Simulation summary

Within LAK on r2SCAN geometries, a Ga atom (bonded to 4 O; 2.73 Å from the defect) at interstitial H (charge -1; as H on metal; nearest metals Ga at 1.5 Å, Zn at 2.1 Å, Ga at 2.7 Å, Zn at 2.9 Å and Ga at 3.1 Å) in amorphous gallium-zinc oxide (1:1 Ga:Zn) (remark: such values missed their lab check; a learned potential made the glass; usually not the lowest form at this charge) is found to have a quadrupole coupling C_Q of ⁷¹Ga of -11.4 MHz.